DFT results

At the B3LYP-D4/C-PCM level, the second transition state in the aqueous cleavage of the Si-O bond of SiF2-O in the ring SiF2O(SiH2O)3 (a cluster model of SiO2) by water (helped by H3PO4) (3 further explicit waters, etchant at 1 mol/L, associative path; at this point: 2 H transfers) shows a Si-O distance (bond to the leaving group) of 1.691 Å and a magnitude of the imaginary frequency of 359 cm-1.
According to r2SCAN with half a core hole, an O atom (neighbours Zn at 1.82 Å (which has 3 O), Ga at 1.88 Å (4 O), Zn at 1.90 Å (4 O); 2.99 Å from the defect) at an O vacancy (charge 0; the missing O was bonded to 2 Ga and 1 Zn; nearest metals Ga at 1.6 Å, Ga at 1.7 Å, Zn at 2.6 Å, Ga at 3.3 Å and Zn at 3.5 Å) in underdense amorphous InGaZnO4 of density 5.24 g/cm³ (remark: such values missed their lab check; a learned potential made the glass) has a shift of the onset of the O K-edge absorption (relative to the same atom without the defect) of -0.86 eV and a shift of the centroid of the O K-edge absorption (relative to the same atom without the defect) of 0.07 eV.
At the HSE06 (relaxed in HSE06) level, interstitial O in amorphous In-Ga-Zn oxide (In:Ga:Zn = 2:1:1) (at a site where it rests at charge 0 as a peroxide ion, with O bonded to Ga at 1.87 Å, In at 2.22 Å, and O bonded to Zn at 2.12 Å, In at 2.13 Å, In at 2.50 Å, Fermi level at the conduction band minimum, against ½O2) (remark: a learned potential made the glass; not checked against measurements, and a related check on crystals missed; one site in one model; includes a lasting rearrangement of the glass) shows a formation energy (charge -1) of 0.59 eV and a formation energy (charge -2) of -0.74 eV.
At the r²SCAN level, HfO2 (hafnium oxide) [P2_1/c] (baddeleyite structure, a < b < c, β = 100°, (011)[-100] shear, all other stress components relaxed) shows a stiffness of the softest long-wavelength acoustic wave (at 15.8% shear strain) of 4.4 GPa.
At the r²SCAN level, a freestanding 1.81 nm thick membrane with (110) surface orientation, made of MoSi2 (molybdenum disilicide) [I4/mmm] (8 atomic layers thick, top surface covered by an ordered oxygen overlayer at 5.6 atoms nm⁻², T = 300 K, current ∥ [1-10]) (remark: not checked against measurements) shows a ballistic conductance per width of 4.85 G₀/nm, a ballistic conductance per cross-sectional area of 0.207 ×10¹⁵ S/m², a ratio to the bulk's ballistic conductance per area of 1.84, a ratio to the bulk's conductivity (at the same constant relaxation time) of 0.995 and a ratio to the clean film's ballistic conductance (along the same crystal direction) of 0.784.
According to ωB97X-D3(BJ), the transition state of the gas-phase protolysis RhCl3 + HCOOH → Rh(HCOO)Cl2 + HCl (singlet path) has a Rh-Cl distance (breaking bond) of 2.47 Å, a Rh-Cl Mayer bond order (breaking bond) of 0.47, a H-O distance (breaking bond) of 1.59 Å, a H-O Mayer bond order (breaking bond) of 0.13, a Rh-O distance (forming bond) of 1.94 Å and a Rh-O Mayer bond order (forming bond) of 0.82.
According to r2SCAN with half a core hole, an O atom (neighbours Zn at 1.99 Å (which has 4 O), In at 2.13 Å (6 O), In at 2.21 Å (5 O), In at 2.31 Å (6 O)) in In-Ga-Zn oxide (amorphous, 5:1:3 metal atomic ratio) (pristine structure from quench run 2, 1 eV line broadening, absolute energy scale set by the measured peak of ZnO) (remark: such values missed their lab check; a learned potential made the glass) has an onset of the O K-edge absorption (where the cross-section reaches 0.25 Mb) of 531.15 eV, a centroid of the O K-edge absorption (over 528 to 548 eV) of 538.44 eV, a peak energy of the O K-edge absorption (1st of 2 peaks) of 533.6 eV and a peak energy of the O K-edge absorption (2nd of 2 peaks) of 538.1 eV.
At the ωB97M-V//ωB97X-D3(BJ) level, the gas-phase ion-pair formation e⁻ + Cu(acac) → Cu⁺ + acac⁻ + e⁻ (acac: acetylacetonato) (remark: not checked against measurements) shows a thermochemical threshold energy at 0 K of 8.40 eV.